Simulation summary

formula	symmetry	system	method	cleavage energy [J m⁻²]
Bi2In2Sb2Te9	C2/m, #12	free-standing 2D crystal, 1 layer	r2SCAN+D3(BJ)	0.32
ScGeTe3	P21/m, #11	free-standing 2D crystal, 1 layer	rVV10	0.42